1. C2H5* → CH3CH* + H* on Al/Ir-terminated IrAl(110): RPBE//rev-vdW-DF2 activation barrier from the adsorbed reactant 0.54 eV
2. reaction AlH2(CH3CH(CH3)O)* → AlH2* + CH3CH(CH3)O* on Al-terminated γ-TiAl(110): RPBE//rev-vdW-DF2 activation barrier from the adsorbed reactant 0.67 eV, energy of the transition state relative to the gas-phase reactant -0.94 eV
3. dissociation of adsorbed Zn(C2H5)2Cl into adsorbed Zn(C2H5)2 and Cl on Ru(0001): rev-vdW-DF2 (remark: this method missed its lab check; a reactant or product has no intact minimum; further bonds break past the saddle) activation barrier from the adsorbed reactant 0.10 eV
4. the reaction cyclo[CH2CH2CH2CHCHCH]* → chd* + H* on Mo/N-terminated β-Mo2N(001), chd: 1,3-cyclohexadiene: r²SCAN+rVV10//rev-vdW-DF2 (remark: the same calculation in rev-vdW-DF2 missed its lab check) activation barrier from the adsorbed reactant 0.47 eV
5. elementary step Si2H6_ad → 2 SiH3_ad on Rh(111) with a Cl precoverage of 4.0 × 10¹⁴ atoms/cm², simulation cell of 1.01 nm² in the surface plane: optB88-vdW//rev-vdW-DF2 (remark: the same calculation in rev-vdW-DF2 missed its lab check on clean surfaces' barriers; it may split as it lands; the path may rise further; only an estimate, as no saddle converged; further bonds break past the saddle) activation barrier from the adsorbed reactant 0.04 eV
6. dissociation of adsorbed HCOOH into adsorbed CHOH and O on Mo(110): rev-vdW-DF2 (remark: this method missed its lab check) activation barrier from the adsorbed reactant 0.38 eV, energy of the transition state relative to the gas-phase reactant -1.31 eV
7. reaction Ta((CH3)3CN)(N(CH3)2)(NH3)* → Ta((CH3)3CN)(NH3)* + N(CH3)2* on N-terminated ε-TaN(10-11): r²SCAN+rVV10//rev-vdW-DF2 (remark: the same calculation in rev-vdW-DF2 missed its lab check) activation barrier from the adsorbed reactant 0.95 eV
8. Ni(PF3)3* dissociation into Ni(PF3)2* and PF3* on the Ni/Si-terminated NiSi(111) surface: rev-vdW-DF2 (remark: this method missed its lab check; an earlier saddle may be higher) activation barrier from the adsorbed reactant 0.45 eV
9. splitting of SiH3SiH2SiH2* into SiH2SiH2* and SiH3* on the tetragonal MoSi2(112) surface with silicon as the outermost layer: RPBE//rev-vdW-DF2 activation barrier from the adsorbed reactant 0.93 eV
10. *CH2C(C)N → *CH2CC + *N on Al3Ta(110) (Al-terminated): RPBE//rev-vdW-DF2 activation barrier from the adsorbed reactant 1.36 eV
11. reaction Ti(CH3NCH2)(N(CH3)2)3* → Ti(N(CH3)2)3* + CH3NCH2* on Si-terminated C49-TiSi2(021) (axes a < c < b): RPBE//rev-vdW-DF2 (remark: the saddle has no imaginary mode on a rigid slab; the barrier may be too low, as DFT didn't follow the whole path) activation barrier from the adsorbed reactant 1.37 eV
12. dissociation of SiCl3N(C(CH3)(NCH3))(CH3)* into SiCl2N(C(CH3)(NCH3))(CH3)* and Cl* on Ni-terminated δ-Ni2Si(100) (cell axes b < a < c): RPBE//rev-vdW-DF2 (remark: a lower, chelated state may have been missed; DFT didn't follow the whole path; the reactant is unbound in this method, so this means little) activation barrier from the adsorbed reactant 0.74 eV
13. ring cleavage of surface-bound cyclo[CCCH2CHCHCHCHCH] to give the open-chain species CH2CHCHCHCHCHCC* on Cu(111): RPBE//rev-vdW-DF2 activation barrier from the adsorbed reactant 0.45 eV
14. reaction CH3* → CH2* + H* on Al/Ni-terminated NiAl(110) precovered with 8.5 CH3 per nm², simulation cell of 0.94 nm² in the surface plane: RPBE//rev-vdW-DF2 (remark: the layer rearranges into a higher form than its reference, and a lower one may exist) activation barrier from the adsorbed reactant 0.96 eV, reverse activation barrier from the separately adsorbed products 0.63 eV, energy of the transition state less that on the clean surface, both relative to the gas 1.16 eV
15. dissociation of adsorbed CH2C(O)CCO into adsorbed CHC(O)CCO and H on Ir(211): rev-vdW-DF2 (remark: this method missed its lab check) activation barrier from the adsorbed reactant 0.64 eV
16. reaction SiN(C(CH3)(NCH3))(CH3)* → Me-amd* + Si* on Si-terminated IrSi(011) (axes b < a < c), Me-amd: N,N'-dimethylacetamidinate: rev-vdW-DF2 (remark: this method missed its lab check) activation barrier from the adsorbed reactant 0.96 eV